Calculated properties

crystal  symmetry  system  method  result
Sn2CGe  P-4m2  -  r²SCAN  lowest q = 0 optical phonon frequency ν_opt (minus sign if imaginary) 75.97 cm^-1
ordered Hf0.5Zr0.25Ti0.25S2  P2/m  ε = +4.5% along [010], all other strain components zero  PBE+D3(BJ)  lowest q = 0 optical phonon frequency ν_opt (minus sign if imaginary) -69.44 cm^-1
rutile vanadium dioxide  -  -  DFT-LDA  lowest q = 0 optical phonon frequency ν_opt (minus sign if imaginary) -144.5 cm^-1
Sr2BN2Cl  R-3m  in the Sr2BN2Br lattice  GGA-PBEsol  lowest q = 0 optical phonon frequency ν_opt (minus sign if imaginary) 50.10 cm^-1; average ε_∞ 3.419; mean long-wavelength refractive index 1.849; birefringence (n_e − n_o) 0.070